Simulation summary

| formula | space group | system | method | remark | log10 of the vacancies per host atom needed to trap half of the Br (100 °C) | log10 of the vacancies per host atom needed to trap half of the Br (400 °C) | log10 of the vacancies per host atom needed to trap half of the Br (800 °C) |
|---|---|---|---|---|---|---|---|
| rhodium monosilicide | Pnma | Br bound to the Rh vacancy | r2SCAN+rVV10 on rescaled r2SCAN geometries | not checked against measurements; the lowest interstitial has a host atom off its site, which may take a high barrier to reach; the small cell strains the interstitial, raising its energy | -46.7 | -25.8 | -16.0 |